DFT results

Task: estimate the DFT-PBEsol result for 2H-VS2.
Answer: DOS within ~0.2 eV of E_F 0.579 states/eV per atom, DOS spin polarization near E_F -31.44 % and largest local magnetic moment (spin contribution) 0.643 Bohr magnetons

Q: What does DFT (LDA) give for Al3 Co1 Cu1 Ni1 (P3m1, no. 156) (-1.6% isotropic strain within the (11-20) plane)?
A: The DOS within ~0.2 eV of E_F is 0.411 states/eV per atom.

Task: estimate the DFT-PBEsol result for C1 Ge2 Sn3 (I-4m2, no. 119) (uniaxial [001] strain of +2%, laterally clamped).
Answer: DOS within ~0.2 eV of E_F 0.186 states/eV per atom, strain energy 2.961 meV/atom and uniaxial stress (+ tensile, − compressive) 1.959 GPa

Q: What does WC give for Ni2 V1 (Immm, no. 71) (lattice parameters set to MoNi2 values)?
A: The DOS within ~0.2 eV of E_F is 0.975 states/eV per atom and the average v_F is 3.143 10⁵ m/s.